DFT results

Ir(111), with a quarter layer of O in fcc hollows (2×2), etch step *Ir + *OH + HF(g) → *Ir-F + H2O(g) (HF turning OH into H2O; once the site has reacted with 1 HF), 1.02 nm² cell / rev-vdW-DF2//r²SCAN+rVV10 (remark: not checked against measurements) / adsorption energy before reaction (negative if bound): -0.34 eV / reaction energy (from the separated reactants to the separated products): 0.23 eV / reaction energy (from the separated reactants to the adsorbed products, before desorption): -1.02 eV / desorption energy of the gaseous product: 1.24 eV
BeO (wurtzite), Mg content 25% of cation sites, stress-free, one quasi-random Be36Mg12O48 cell / HSE06 (remark: not checked against measurements) / longitudinal sound speed along c at open circuit: 10.47 km/s
α-quartz SiO₂ in P3₂21, #154, (F_O + Fᵢ) complex, charge 0, C1 symmetry, atom: the defect's F with the longer distance to its nearest Si, with 1 Si as neighbours / r2SCAN / on-site force constant (stiffest axis, with all other atoms held): 33.5 eV/Å² / on-site force constant (middle axis, with all other atoms held): 4.65 eV/Å² / on-site force constant (softest axis, with all other atoms held): 3.85 eV/Å²
a-InGaZnO₄, O atom (bonded to 2 In, 1 Ga and 1 Zn; 3.34 Å from the defect) at interstitial H (charge +1; as a hydroxyl; nearest metals Zn at 2.5 Å, Zn at 2.5 Å, In at 2.6 Å, In at 2.8 Å and In at 3.1 Å) / r2SCAN (remark: such values missed their lab check; a learned potential made the glass; includes a lasting rearrangement of the glass) / quadrupole coupling C_Q of ¹⁷O: 1.82 MHz / field-gradient asymmetry η: 0.45